{"compound": "monoclinic HfO2", "space_group": "P21/c", "system": "Br on O's site, charge +3, on the O site with 3 Hf at 2.04 to 2.14 Å, atom: Br with 2 O at 2.00 to 2.06 Å and 8 Hf at 2.55 to 3.51 Å, part of the defect", "method": "r2SCAN meta-GGA", "ground-state Bader charge of Br [e]": 0.18}
{"compound": "monoclinic indium gallium zinc oxide (InGaZnO4)", "space_group": "P2/m", "system": "substitutional S impurity at the O site (S_O), cation-ordered model, O sublattice site surrounded by 2 Ga + 2 Zn at 1.99 Å on average, spin moment 1 μB at charge +3 and 0 μB at charge +2, higher-energy local minimum at charge +3", "method": "r2SCAN meta-GGA", "remark": "one charge is never the lowest (negative U); an unsure charge correction; one charge would lose its carrier to a band", "mass-weighted structural difference ΔQ = (Σ m_i ΔR_i²)^½ between charge states +3 and +2 [amu^½ Å]": 4.16, "maximum atomic displacement between charge states +3 and +2 [Å]": 0.36}
{"compound": "substitutional Cu at a site 4.4 Å below the W(110) surface", "method": "r²SCAN+rVV10 on rescaled rev-vdW-DF2 geometries", "remark": "the same calculation in rev-vdW-DF2 missed its lab check on pure metals", "E_sub (Cu replacing W, solid Cu and W as references) [eV]": 1.62}
{"compound": "amorphous 1:1:2 indium-gallium-zinc oxide", "system": "O atom (neighbours Ga at 1.80 Å (which has 4 O), Zn at 1.87 Å (4 O), Zn at 1.96 Å (3 O); 2.47 Å from the defect) at an O vacancy holding one H (charge +1; as H on metal; the missing O was bonded to 1 In, 1 Ga and 2 Zn; nearest metals In at 2.0 Å, Zn at 2.3 Å, Zn at 2.4 Å, Ga at 2.7 Å and Zn at 3.5 Å)", "method": "r2SCAN meta-GGA", "remark": "not checked against measurements; a learned potential made the glass; includes a lasting rearrangement of the glass; without the cell's charged background, about 0.2 eV higher per unit of positive charge; with the core hole its sign may differ", "initial-state O 1s binding energy relative to the average for oxygen in the defect-free film [eV]": 0.22, "initial-state O 1s core-level binding energy shift relative to the same atom in the defect-free structure [eV]": -0.58}
{"compound": "hydroxylated (101) face of α-cristobalite (SiO2) bearing 4.9 Q³ silanols per nm²", "system": "etch step (*O)3SiBr + HF(g) → (*O)3SiF + HBr(g) (HF replacing Br), computational cell spanning 1.63 nm² in the surface plane", "method": "HSE06-D3(BJ)//r²SCAN+rVV10", "calculated pre-reaction bandgap of the thin slab with surface states [eV]": 7.19, "pre-reaction highest occupied energy level of the slab with respect to vacuum [eV]": -8.63, "pre-reaction lowest unoccupied energy level of the slab with respect to vacuum [eV]": -1.44, "calculated thin-slab band gap including surface states at the transition state [eV]": 6.54, "calculated thin-slab E_gap incl. surface states after reaction and desorption of any volatile product [eV]": 7.75, "highest occupied energy level of the slab relative to vacuum after the reaction step and removal of any gaseous product [eV]": -9.14}
{"compound": "the reaction AlHCl2* → AlCl2* + H* on Al-terminated γ-TiAl(110)", "method": "RPBE//rev-vdW-DF2", "activation energy from the adsorbed reactant [eV]": 0.21, "saddle-point energy with respect to the gaseous reactant [eV]": -1.13}
{"compound": "isolated neutral Xe–Pb atom pair", "system": "lowest-lying electronic state obtained", "method": "scalar-relativistic r²SCAN", "energy of the highest occupied orbital at an internuclear distance of 2.6 Å [eV]": -3.78, "energy of the highest occupied orbital at an internuclear distance of 2.8 Å [eV]": -3.85, "energy of the highest occupied orbital at an internuclear distance of 3 Å [eV]": -3.91, "energy of the highest occupied orbital at an internuclear distance of 3.25 Å [eV]": -3.99}
{"compound": "elementary step CHC(O)O* + O* → CC(O)O* + OH* on Mo(110)", "method": "r²SCAN+rVV10//rev-vdW-DF2", "remark": "not checked against measurements", "Δ_rE for separately adsorbed species [eV]": 0.77}
{"compound": "AlMe2Cl adsorbed on AlN(10-10), with one OH on each top Al and one H on each top N", "system": "molecular adsorption, coverage 1.08 nm⁻²", "method": "r²SCAN+rVV10", "remark": "not checked against measurements; the surface is metastable, as it has a lower form", "adsorption energy relative to half a free dimethylaluminium chloride molecule, [AlMe2Cl]2 [eV]": -1.09}
{"compound": "hexagonal BaCdGe", "space_group": "P63/mmc", "system": "DFT-r2SCAN optimised crystal structure", "method": "LAK + Boltzmann transport with a constant mean free path", "remark": "not checked against measurements; its Fermi surface is small, so slight doping could change this greatly", "orbital magnetoresistance with the field perpendicular to the current (three-axis average, field × mean free path = 100 T nm) [%]": 3.2, "orbital magnetoresistance with the field perpendicular to the current (three-axis average, field × mean free path = 1000 T nm) [%]": 190, "ordinary (orbital) longitudinal magnetoresistance averaged over three axes at a field–mean-free-path product of 100 T nm [%]": 0.14, "ordinary (orbital) longitudinal magnetoresistance averaged over three axes at a field–mean-free-path product of 1000 T nm [%]": 2.4}
{"compound": "a free-standing (112) film of 8 cation layers cut from tetragonal (P42/nmc) Hf0.5Zr0.5O2", "system": "indexed on a 3.6 × 3.6 × 5.2 Å cell, Hf and Zr in alternate planes, with 1 × (O added as a peroxide) on each face per 37 Å² cell", "method": "one-shot HSE06 on r²SCAN+rVV10 orbitals and geometries", "remark": "not checked against measurements; the k-mesh can miss a band edge", "VBM depth below the mean vacuum level of the two faces [eV]": 7.68, "electron affinity χ (two-surface average) [eV]": 2.24, "calculated energy band gap (counting any surface states) [eV]": 5.44}
{"compound": "otherwise clean Si(001)-2×1", "system": "reaction SiHCl2* → SiCl2* + H* (decomposition of an adsorbed fragment; the group's H moves to a surface Si atom that is three or more bonds from its site, and its Si atom bonds to a surface Si atom that is two bonds from its site) at the two atoms of one dimer (Si-SiHCl2 and Si-H), 2.36 nm² cell", "method": "r²SCAN+rVV10", "zero-point correction to the activation barrier, from the start of the path [eV]": -0.04, "ZPE(final state) − ZPE(initial state) [eV]": 0.00}
{"compound": "cyclo[C(CH2CH3)(O)CHCHCHCH](ad) → C5H4Et(ad) + O(ad) on rhodium (211)", "method": "r²SCAN+rVV10//rev-vdW-DF2", "remark": "not checked against measurements; the slab's lower magnetic state isn't used", "Δ_rE for separately adsorbed species [eV]": -1.00}
{"compound": "β-Si3N4(0001) with 6.0 Cl and 6.0 NH per nm²", "system": "recoil ejection of H from the surface, H atom 1.01 Å below the topmost atom, with 1 H-N bond to the surface, recoil along the outward surface normal, 1.50 nm² cell, 0 K", "method": "r2SCAN meta-GGA", "remark": "not checked against measurements", "E_removal (neutral H to infinite separation, unrelaxed) [eV]": 4.99}
{"compound": "H_i in a-In-Ga-Zn-O (In:Ga:Zn = 3:2:1)", "system": "E_F at the CBM, referenced to ½H2", "method": "HSE06 (relaxed in HSE06)", "remark": "a learned potential made the glass; not checked against measurements", "std. dev. over samples of E_f at the most stable site, charge +1 [eV]": 0.14, "sample-to-sample standard deviation of the defect formation energy at the lowest-energy site (q = -1, only hydride configurations counted at q = -1) [eV]": 0.21}
{"compound": "an extra Mo atom in amorphous Zr2Al2O7", "system": "charge +4, mean over cells' lowest sites", "method": "r2SCAN meta-GGA", "remark": "this method missed its lab check; a learned potential made the glass", "shortest Mo–X distance (X = any atom) [Å]": 1.92}
{"compound": "Ru self-diffusion along the (10-11)[1-210] symmetric tilt grain boundary in hcp Ru", "method": "r2SCAN meta-GGA", "remark": "this method missed its lab check; may depend on the cell's width", "E_m^SIA along [10-1-2] for Ru [eV]": 1.02}
{"compound": "the gas-phase dissociative ionization e⁻ + SbH2(tBu) → SbH2⁺ + tBu + 2 e⁻", "method": "CCSD(T)//ωB97X-D3(BJ)", "remark": "not checked against measurements", "thermochemical onset at 0 K [eV]": 10.68}
{"compound": "bare W(110) versus amorphous Si3N4 with surface densities of 4.3 nm⁻² NH2 and 4.3 nm⁻² NH", "system": "initial uptake of MoCl5 with no inhibitor, at 10 Pa precursor", "method": "transition-state theory on optB88-vdW//r²SCAN+rVV10 (no better than guessing on published processes)", "remark": "r2SCAN+rVV10 missed its lab check on sticking probabilities; first steps on ideal surfaces, not a film's selectivity; one patch of a glass that a learned potential made; the slab has a lower form; this approach missed its lab check on selectivity; uptake on Si3N4 may be too high; uptake on W(110) may be too high", "log10 of the relative uptake rate on W(110) versus Si3N4 at 250 °C": 0.0, "log10 of the relative uptake rate on W(110) versus Si3N4 at 400 °C": 0.0, "log10 of the relative uptake rate on W(110) versus Si3N4 at 550 °C": 0.4}
{"compound": "vacancy-containing HfO2, antipolar o-phase (Pbca), 1.56% of O lattice sites unoccupied without compensation", "system": "lattice-matched to the (001) plane of the polar phase at +2% biaxial strain, in its own lowest-energy orientation, Hf32O63 supercell", "method": "DFT-LDA", "remark": "not checked against measurements", "relative energy with respect to the ferroelectric Pca2_1 film [meV per formula unit]": -26.5}
{"compound": "fluorine incorporated in place of oxygen in an amorphous In-Zn-O network (In-to-Zn ratio of 1 to 2)", "system": "charge +1, as a fluoride ion, with F bonded to Zn at 2.13 Å, Zn at 2.19 Å, Zn at 2.20 Å, Zn at 2.36 Å, Zn at 2.46 Å", "method": "r2SCAN meta-GGA", "remark": "a learned potential made the glass", "maximum harmonic wavenumber ν̃_max of the defect atoms, host held fixed [cm-1]": 282, "Bader effective charge of that F [e]": -0.82}
{"compound": "non-crystalline Ga-Zn oxide of metal composition Ga:Zn = 1:5", "system": "Zn atom (bonded to 4 O; 3.30 Å from the defect) at an O vacancy holding one H (charge -1; as H on metal; the missing O was bonded to 1 Ga and 3 Zn; nearest metals Zn at 1.4 Å, Zn at 1.9 Å, Zn at 2.0 Å, Ga at 2.3 Å and Zn at 3.3 Å)", "method": "r2SCAN meta-GGA", "remark": "not checked against measurements; a learned potential made the glass; it may ionize in a larger cell; metals trap two of the electrons, and in HSE06 such forms are almost never as stable as charge +1; without the cell's charged background, about 0.2 eV higher per unit of positive charge; with the core hole its sign may differ", "initial-state Zn 1s binding energy relative to the average for zinc in the defect-free film [eV]": 0.76, "initial-state Zn 1s core-level binding energy shift relative to the same atom in the defect-free structure [eV]": -0.04}
{"compound": "Hf-on-Nb substitutional defect at the 180° ferroelectric domain wall parallel to (11-20) in R3c LiNbO3", "system": "Y-wall geometry, charge state -1, defect at (0, 0, 0) in the paraelectric parent's rhombohedral setting, one defect per 82 Å² of wall area", "method": "LDA on r²SCAN+rVV10 geometries", "remark": "not checked against measurements; uncorrected for its images' field, which can attract the wall", "binding energy of the defect to the domain wall, positive for attraction [eV]": 0.060, "absolute difference in defect energy between the two domains [eV]": 0.003}
{"compound": "amorphous In-Zn oxide (In:Zn = 1:3)", "system": "O atom (bonded to 1 In and 3 Zn; 3.03 Å from the defect) at an O vacancy holding two H (charge 0; as two H on metals; the missing O was bonded to 1 In and 3 Zn; nearest metals Zn at 1.9 Å, Zn at 2.1 Å, Zn at 2.2 Å, In at 2.3 Å and Zn at 3.0 Å)", "method": "r2SCAN meta-GGA", "remark": "such values missed their lab check; a learned potential made the glass", "C_Q(¹⁷O) [MHz]": -1.65, "quadrupolar asymmetry parameter η_Q": 0.51}
{"compound": "amorphous 1:4:1 indium-gallium-zinc oxide", "system": "O atom (neighbours Ga at 1.93 Å (which has 5 O), Ga at 1.97 Å (4 O), Ga at 1.97 Å (5 O), Zn at 2.09 Å (4 O); 3.61 Å from the defect) at an O vacancy holding one H (charge 0; as H on metal; the missing O was bonded to 1 In, 2 Ga and 1 Zn; nearest metals Ga at 1.8 Å, Zn at 2.1 Å, In at 2.3 Å, Ga at 2.5 Å and Ga at 3.5 Å)", "method": "LAK on r²SCAN geometries", "remark": "a learned potential made the glass; it may ionize in a larger cell; this form is never the stable one in HSE06", "s contribution to the local spin moment in the PAW sphere [electrons]": 0.010, "α minus β p-electron population in the atom's PAW sphere [electrons]": 0.047}
{"compound": "intermediate in the aqueous cleavage of the Y-O bond of YF2(H2O)-OY(OH)2(H2O) (a cluster model of Y2O3) by HF with H3O⁺", "system": "3 further explicit waters, etchant at 1 mol/L, its parts already together, a path on which the metal first binds the new group; at this point: with the bond whole and a new group other than water on the metal", "method": "B3LYP-D4/C-PCM", "length of the Y–O bond to the leaving group [Å]": 2.312}
{"compound": "amorphous 2:1:1 indium-gallium-zinc oxide", "system": "Zn atom (bonded to 4 O; 2.49 Å from the defect) at interstitial H (charge -1; as H on metal; nearest metals Ga at 1.9 Å, In at 2.0 Å, Zn at 2.5 Å, In at 3.0 Å and In at 3.1 Å)", "method": "HSE06 on r²SCAN geometries", "remark": "such values missed their lab check; a learned potential made the glass; usually not the lowest form at this charge", "⁶⁷Zn quadrupolar coupling constant C_Q [MHz]": 31.3}
{"compound": "4H-carborundum", "system": "H at an interstitial site neighboring the C self-interstitial (H_i–C_i), 4H polytype, charge +1, Cs symmetry, local vibrational mode: the highest of 6, mainly a stretch of C-H", "method": "r2SCAN meta-GGA", "harmonic frequency shift on replacing the defect's hydrogen with deuterium [cm-1]": -790.8, "H/D wavenumber ratio in the harmonic approximation on deuteration of the defect": 1.366, "harmonic vibrational frequency shift on substituting ¹³C for the defect's ¹²C [cm-1]": -7.7}
{"compound": "dissociation of CHF2I into CF2I and H in the gas phase", "method": "B2GP-PLYP-D3(BJ)//ωB97X-D3(BJ)", "remark": "not checked against measurements", "energy required to break the bond at T = 0 K [eV]": 4.08}
{"compound": "Σ13 (320)[001] symmetric tilt grain boundary in rutile SnO2", "method": "r2SCAN meta-GGA", "remark": "not checked against measurements; may depend on the cell's size", "interfacial energy of the grain boundary [J/m2]": 1.752, "excess volume per unit area [Å]": 0.07}
{"compound": "reaction [Ni(H2O)6]²⁺ + C4H5NO4²⁻ ⇌ [Ni(C4H5NO4)(H2O)3] + 3 H2O in aqueous solution", "system": "ligand, in any protonation state: L-aspartate", "method": "ωB97M-V/C-PCM//B3LYP-D4 with no outer waters", "remark": "the same calculation in ωB97M-V/SMD missed its lab check", "decadic logarithm of the complexation constant at 25 °C": 29.9}
{"compound": "pristine (010) facet of Pnma NiSi (smallest lattice constant b)", "system": "surface Si atom (bonded to 4 Ni and Si, and to O of the adsorbate; 0.1 Å below the adsorbate-free surface's top heavy atom; one of 2 alike) beside intact adsorbed acetylacetone (enol), coverage = 0.89/nm2", "method": "r²SCAN ΔSCF on r²SCAN+rVV10 geometries", "remark": "its lab check passed, but had no case like this; the thin slab distorts; the surface is metastable, as it has a lower form", "Si 2p3/2 binding energy (referenced to the Fermi level, calibrated to one measured line) [eV]": 100.02, "Si 2p3/2 CLS relative to the substrate component [eV]": 0.46, "ΔBE_initial(Si 2p3/2) vs. substrate peak [eV]": 0.29, "Si 2p3/2 final-state shift vs. the substrate line [eV]": 0.17}